| Crystal | Symmetry | Case | Method | Theoretical lowest direct bandgap [eV] |
|---|---|---|---|---|
| Mg$_2$Al$_2$Se$_5$ | P-3m1 | [1-100]–[0001] shear strain: +4.5% | TM | 1.626 |